Calculated properties

Compound & Symmetry & Theory & Volume [Å^3/atom] \\
\hline
CoNa₄O₈Rh₃ & R-3m & r2SCAN+U & 10 \\